Calculated properties

Formula; Space group; Case; Theory; Remark; Result
Ni₂AuSn; F4̄3m; -; MACE-MPA-0 (machine-learned potential); -; E_form 0.04 eV atom⁻¹
Mg2Co3Ga; R-3m; -; AM05; -; magnetization M 0.62 Bohr magnetons per atom
PbCrF₆; Fm3̄m; -; PBEsol; -; "elastic stiffness constant C44 5.35 GPa; highest spin magnetic moment among all atomic sites 1.693 Bohr magnetons; ν (Hill average) 0.356"
Ti3Mg; Pm-3m; -; MACE-MPA-0 (machine-learned potential); without LO-TO splitting; maximum zone-center phonon frequency (no LO-TO splitting) 269 cm-1
CmCl₃; P6₃/m; sheared by +1.2% between the [112̄0] and [11̄00] axes; r2SCANh; -; highest spin magnetic moment among all atomic sites 6.558 Bohr magnetons
Na4Li4HfZrO8; P-1; -; r2SCAN; -; E_form -2.59 eV atom⁻¹
MgSiO₃; P2₁/c; -; r2SCAN+D3(BJ); -; harmonic average of the effective mass of holes over crystal directions 5.613 m0
In3B3As4Sb2; P3m1; -; r2SCAN+D3(BJ); doubtful: it includes the strain energy of another functional's geometry; E_form 0.25 eV atom⁻¹
Au₅Zn₃; P4/mmm; at p = 20 GPa; HSE06; -; density of states N(E) averaged over approximately E_F ± 0.2 eV 0.174 states/eV per atom
PtCo₂GeSi₂; Amm2; -; PBEsol; -; "density 8.974 g cm⁻³; mean NN distance 2.344 angstrom; unit-cell parameter a 2.610 angstrom; lattice constant b 3.565 angstrom; c 17.57 angstrom; mean distance d_avg of the 14 nearest atoms from the Pt site 2.945 angstrom"
In₄BiSe₃; I4/mmm; -; r2SCAN; -; E_form -0.43 eV atom⁻¹
KZn₂BO₃F₂; R32; -; PBEsol; -; "density 3.078 g cm⁻³; mean NN distance 1.772 angstrom; unit-cell parameter a 4.918 angstrom; mean distance d_avg of the 4 nearest atoms from the Zn site 1.927 angstrom"
MgHfRh₄Zn₂; I4mm; -; PBEsol; -; "density of states N(E) averaged over approximately E_F ± 0.4 eV 0.368 states/eV per atom; E − E(P4/mmm order, 100% unlike pairs) -3.004 meV atom⁻¹"
FeOCl; P2/c; -; HSE06; -; magnetization M 0.00 Bohr magnetons per atom
Co₃GaAl₂; I4/mmm; I4/mmm-ordered, unlike-pair fraction 56%; SCAN; doubtful: it includes the strain energy of another functional's geometry; E_form -0.51 eV atom⁻¹
IrCu₂Al₄; Cmmm; -; PBEsol; without LO-TO splitting; maximum zone-center phonon frequency (no LO-TO splitting) 390 cm-1